First-principles data

ZnCrTe2 (space group #47) | PBEsol (remark: not the ground state) | calculated density 6.954 g/cc | average nearest-neighbor distance 2.805 angstrom | a-axis length 3.922 angstrom | b-axis length 4.011 angstrom | lattice constant c 5.655 angstrom | average nearest-neighbor distance at the 6-coordinate Cr site 2.813 angstrom
Hf2GeO6 (space group Immm) | r²SCAN | calculated density 9.574 g/cc | average nearest-neighbor distance 2.103 angstrom | a-axis length 3.512 angstrom | b-axis length 4.958 angstrom | lattice constant c 10.47 angstrom | average nearest-neighbor distance at the 8-coordinate Ge site 2.097 angstrom
YScN2 (space group #115) | PBEsol | calculated density 4.214 g/cc | average nearest-neighbor distance 2.151 angstrom | a-axis length 3.580 angstrom | lattice constant c 4.976 angstrom | average nearest-neighbor distance at the 4-coordinate Sc site 2.121 angstrom
FePdB2 (space group #119) | PBEsol | calculated density 8.545 g/cc | average nearest-neighbor distance 1.987 angstrom | a-axis length 3.042 angstrom | lattice constant c 15.44 angstrom | average nearest-neighbor distance at the 7-coordinate Pd site 2.334 angstrom